We ran PBE on a neutral O interstitial in thenardite (Na2SO4) in Fddd (28-atom cell, from the pure elements) and found that its formation enthalpy is 2.21 eV.